When the gas-phase reaction Ni(Me-amd)2 + H2O → Ni(OH)(Me-amd) + HMe-amd (Me-amd: N,N'-dimethylacetamidinato) is calculated with ωB97M(2)//PBE0-D3(BJ) (remark: not checked against measurements; the saddle lies below the separated products; the products need a change of spin; the barrier from the reactants' complex may be much higher), the Δ‡H (one step, 298 K, from separated reactants) is 58.6 kJ mol⁻¹.

When the gas-phase reaction AlEtCl2 → AlHCl2 + C2H4 is calculated with PBE0-D3(BJ) (remark: the same calculation in ωB97M-V missed its lab check), the ΔH‡ (298 K), one step is 148.1 kJ mol⁻¹ and the molar entropy of activation for one step at 298 K and 1 bar is -20 J/(mol K).

We ran ωB97M(2)//PBE0-D3(BJ) on the gas-phase reaction SiH2(NHtBu)2 → SiH(NHtBu) + tBuNH2 (remark: not checked against measurements) and found that its ΔH‡ (298 K), one step is 294.4 kJ mol⁻¹.

We ran RPBE//PBE0-D3(BJ) on the gas-phase reaction Al(CH3CH(CH2)CH3)Cl2 → AlHCl2 + CH3C(CH2)CH3 (remark: the same calculation in ωB97M-V missed its lab check on main-group barriers) and found that its enthalpy of activation at 298 K for a single step is 108.8 kJ mol⁻¹.

When the gas-phase reaction Ti(NHtBu)4 → Ti(NH2)(NHtBu)3 + Me2C=CH2 is calculated with ωB97M(2)//PBE0-D3(BJ) (remark: not checked against measurements), the ΔH‡ (298 K), one step is 269.2 kJ mol⁻¹.

When the gas-phase reaction Hf(iPr)Cl3 → HfHCl3 + propene is calculated with r²SCAN-D4//PBE0-D3(BJ) (remark: not checked against measurements; the saddle lies below the separated products), the ΔH‡ (298 K), one step is 122.9 kJ mol⁻¹.

We ran ωB97M-V//PBE0-D3(BJ) on the gas-phase reaction AlMe3 + NH3 → AlMe2(NH2) + CH4 (remark: not checked against measurements; the barrier from the reactants' complex may be much higher) and found that its Δ‡H (one step, 298 K, from separated reactants) is 17.7 kJ mol⁻¹, its Gibbs free energy of activation at 298 K and 1 bar (one step, relative to separated reactants) is 64 kJ mol⁻¹, its Gibbs free energy of activation at 500 K and 1 bar (one step, relative to separated reactants) is 94 kJ mol⁻¹ and its Gibbs free energy of activation at 700 K and 1 bar (one step, relative to separated reactants) is 123 kJ mol⁻¹.

We ran r²SCAN-D4//ωB97X-D3(BJ) on the gas-phase reaction Si(CH3)3(NHSi(CH3)3) + cyclo[OSiH2OSiH2OSiH2OSiH2] → Si(CH3)3(NHSiH2OSiH2OSiH2OSiH2OSi(CH3)3) (second reactant: a molecular model of a siloxane ring of four Si; surface modeled: silica) (remark: not checked against measurements) and found that its enthalpy of the singlet transition state relative to the separated reactants at 298 K is 115.5 kJ mol⁻¹.

We ran ωB97M-V//ωB97X-D3(BJ) on gas-phase silyl group transfer between RhCl(CO)2 and SiH4 producing Rh(SiH3)(CO)2 and HCl (remark: not checked against measurements; the saddle lies below the separated products) and found that its enthalpy of the singlet transition state relative to the separated reactants at 298 K is 8.9 kJ mol⁻¹.

We ran ωB97M-V//ωB97X-D3(BJ) on the gas-phase reaction SiCl(CH3)3 + HOSiH2OSiH2OH → Si(CH3)3(OSiH2OSiH2OH) + HCl (second reactant: a molecular model of a pair of neighbouring silanols; surface modeled: silica) (remark: not checked against measurements; a proton relay through the neighboring OH wasn't searched, and can be far lower) and found that its enthalpy of the singlet transition state relative to the separated reactants at 298 K is 80.6 kJ mol⁻¹.

When the gas-phase reaction SiH3(NMe2) → SiH4 + MeN=CH2 is calculated with r²SCAN-D4//PBE0-D3(BJ) (remark: not checked against measurements), the ΔH‡ (298 K), one step is 305.6 kJ mol⁻¹.

We ran r²SCAN-D4//PBE0-D3(BJ) on the gas-phase reaction Ag(NEtMe) → AgH + MeN=CHMe (remark: not checked against measurements) and found that its ΔH‡ (298 K), one step is 144.6 kJ mol⁻¹.

We ran ωB97M(2)//PBE0-D3(BJ) on the gas-phase reaction MoEt6 → MoHEt5 + C2H4 (remark: not checked against measurements) and found that its ΔH‡ (298 K), one step is 86.6 kJ mol⁻¹.

We ran r²SCAN-D4//ωB97X-D3(BJ) on the gas-phase insertion WH2Cp2 + SiCl2 → WH(SiHCl2)Cp2 (remark: the same calculation in ωB97M-V missed its lab check on activation energies) and found that its enthalpy of the singlet transition state relative to the separated reactants at 298 K is 13.6 kJ mol⁻¹.

We ran PBE0-D3(BJ) on the gas-phase reaction SiMe3(nBu) → SiHMe3 + C4H8 (C4H8: 1-butene) (remark: not checked against measurements) and found that its ΔH‡ (298 K), one step is 350.9 kJ mol⁻¹ and its molar entropy of activation for one step at 298 K and 1 bar is 4 J/(mol K).

We ran ωB97M(2)//PBE0-D3(BJ) on the gas-phase reaction CH3NCHC(CH2)OH → CH2CCHNCH2 + H2O (remark: the same calculation in ωB97M-V missed its lab check on main-group barriers) and found that its enthalpy of activation at 298 K for a single step is 351.1 kJ mol⁻¹.

We ran ωB97M-V//PBE0-D3(BJ) on the gas-phase reaction SiH(NMe2)3 + NH3 → Si(NH2)(NMe2)3 + H2 (remark: not checked against measurements; the barrier from the reactants' complex may be much higher) and found that its Δ‡H (one step, 298 K, from separated reactants) is 165.9 kJ mol⁻¹, its Gibbs free energy of activation at 298 K and 1 bar (one step, relative to separated reactants) is 214 kJ mol⁻¹, its Gibbs free energy of activation at 500 K and 1 bar (one step, relative to separated reactants) is 247 kJ mol⁻¹ and its Gibbs free energy of activation at 700 K and 1 bar (one step, relative to separated reactants) is 278 kJ mol⁻¹.

When the homogeneous gas reaction WO2Cl2 + HI → WO(OH)Cl2I (addition route) is calculated with ωB97M-V//ωB97X-D3(BJ) (remark: not checked against measurements; part of the path wasn't followed, so the barrier may be higher), the enthalpy of the singlet transition state relative to the separated reactants at 298 K is 47.8 kJ mol⁻¹.

We ran PBE0-D3(BJ)//ωB97X-D3(BJ) on the gas-phase insertion TiI4 + SiF2 → Ti(SiF2I)I3 (remark: the same calculation in ωB97M-V missed its lab check on activation energies) and found that its enthalpy of the singlet transition state relative to the separated reactants at 298 K is -14.5 kJ mol⁻¹.

We ran optB88-vdW//PBE0-D3(BJ) on the gas-phase reaction Al(N(CH3)2)2Cp → AlH(N(CH3)2)Cp + CH3NCH2 (remark: the same calculation in ωB97M-V missed its lab check on main-group barriers) and found that its enthalpy of activation at 298 K for a single step is 144.3 kJ mol⁻¹.

When the gas-phase silylation Cu(hfac)(vtms) + SiH4 → Cu(SiH3)(vtms) + Hhfac (Hhfac: hexafluoroacetylacetone (enol), hfac: hexafluoroacetylacetonate, vtms: vinyltrimethylsilane, SiC5H12) is calculated with r²SCAN-D4//ωB97X-D3(BJ) (remark: not checked against measurements; the saddle lies below the separated products), the enthalpy of the singlet transition state relative to the separated reactants at 298 K is 117.2 kJ mol⁻¹.

When the gas-phase reaction Co(EtCp)2 + H2O → Co(EtCp)(OH) + EtCpH is calculated with ωB97M(2)//PBE0-D3(BJ) (remark: not checked against measurements; the saddle lies below the separated products; far from the other functionals; a ground state's spin is unsure; the products need a change of spin; the barrier from the reactants' complex may be much higher), the Δ‡H (one step, 298 K, from separated reactants) is 161.9 kJ mol⁻¹.

When the gas-phase reaction ZrEt(OMe)3 → ZrH(OMe)3 + C2H4 is calculated with CCSD(T)//PBE0-D3(BJ) (remark: not checked against measurements), the ΔH‡ (298 K), one step is 138.2 kJ mol⁻¹.

When the gas-phase reaction Al(OEt)3 → AlH(OEt)2 + MeCHO is calculated with r²SCAN-D4//PBE0-D3(BJ) (remark: not checked against measurements; the saddle lies below the separated products), the ΔH‡ (298 K), one step is 149.6 kJ mol⁻¹.

We ran PBE0-D3(BJ)//ωB97X-D3(BJ) on the gas-phase reaction Si(OCH3)3(CH2CH2CH3) + Si(OH)(CH3)(OSiH3)2 → Si(CH3)(OSiH3)2(OSi(OCH3)2(CH2CH2CH3)) + CH3OH (second reactant: a molecular model of a silanol beside a methyl; surface modeled: a low-k organosilicate) (remark: not checked against measurements) and found that its enthalpy of the singlet transition state relative to the separated reactants at 298 K is 48.1 kJ mol⁻¹.

When the gas-phase reaction RuCpEt(CO)2 + HF → RuEtF(CO)2 + CpH is calculated with PBE0-D3(BJ) (remark: not checked against measurements; the saddle lies below the separated products; the barrier from the reactants' complex may be much higher), the Δ‡H (one step, 298 K, from separated reactants) is 91.9 kJ mol⁻¹ and the single-step activation entropy from isolated reactants at T = 298 K, p = 1 bar is -143 J/(mol K).

When the gas-phase reaction SiH3Cl + H2O → SiH2Cl(OH) + H2 is calculated with CCSD(T)//PBE0-D3(BJ) (remark: not checked against measurements; the barrier from the reactants' complex may be much higher), the Δ‡H (one step, 298 K, from separated reactants) is 138.7 kJ mol⁻¹.

We ran ωB97M-V//ωB97X-D3(BJ) on the gas-phase formation of TiHF3 and SiF(CH3)3 from TiF4 and SiH(CH3)3 via ligand exchange (remark: not checked against measurements) and found that its enthalpy of the singlet transition state relative to the separated reactants at 298 K is 86.3 kJ mol⁻¹.

When the gas-phase reaction BH2N(C(CH3)(NCH(CH3)2))(CH(CH3)2) → CH3CH(CH3)NC(CH3)NC(CH3)CH3 + BH3 is calculated with PBE0-D3(BJ) (remark: the same calculation in ωB97M-V missed its lab check on main-group barriers; the saddle lies below the separated products), the enthalpy of activation at 298 K for a single step is 119.9 kJ mol⁻¹ and the S(TS) − S(reactants) at 298 K and 1 bar, single step is -36 J/(mol K).

We ran CCSD(T)//ωB97X-D3(BJ) on the gas-phase reaction MoO2Cl2 + HCOOH → MoO2(HCOO)Cl + HCl (remark: the same calculation in ωB97M-V missed its lab check on activation energies; its basis overbinds saddles with such heavy atoms, so the barrier is probably too low) and found that its enthalpy of the singlet transition state relative to the separated reactants at 298 K is 22.8 kJ mol⁻¹.

We ran ωB97M-V//PBE0-D3(BJ) on the gas-phase reaction HfCl3(OEt) → HfHCl3 + MeCHO (remark: not checked against measurements; the saddle lies below the separated products) and found that its ΔH‡ (298 K), one step is 209.1 kJ mol⁻¹, its one-step free-energy barrier, ΔG‡, at T = 298 K and p = 1 bar is 210 kJ mol⁻¹, its one-step free-energy barrier, ΔG‡, at T = 500 K and p = 1 bar is 209 kJ mol⁻¹ and its one-step free-energy barrier, ΔG‡, at T = 700 K and p = 1 bar is 209 kJ mol⁻¹.

We ran PBE0-D3(BJ) on the gas-phase reaction Ti(NMe2)3(NiPr2) → Ti(NHiPr)(NMe2)3 + propene (remark: not checked against measurements) and found that its ΔH‡ (298 K), one step is 272.6 kJ mol⁻¹ and its molar entropy of activation for one step at 298 K and 1 bar is -7 J/(mol K).